Simulation summary

Q: What does DFT (PBEsol) give for CdZnGeSe4 in I-4 (+1.2% uniaxial strain along [100])?
A: The strain energy is 0.333 meV atom⁻¹ and the σ<sub>uniaxial</sub> (tensile > 0) is 0.365 GPa.

Q: What does PET-OMat-S (machine-learned potential) give for BiLi<sub>2</sub>Rb<sub>4</sub>Sb in Amm2 (-1.5% uniaxial strain along [001])?
A: The strain energy is 0.366 meV atom⁻¹ and the σ<sub>uniaxial</sub> (tensile > 0) is -0.181 GPa.

Task: estimate the DFT (PBEsol) result for SnMgP<sub>2</sub>O<sub>8</sub> in C2/m (-1.5% biaxial strain in the (100) plane).
Answer: strain energy 3.536 meV atom⁻¹ and avg. in-plane stress (+ = tension) -3.384 GPa

Q: What does r2SCAN meta-GGA give for ReK<sub>2</sub>RbO<sub>4</sub> in I-4 (-0.8% biaxial strain in the (001) plane)?
A: The strain energy is 0.572 meV atom⁻¹ and the avg. in-plane stress (+ = tension) is -0.601 GPa.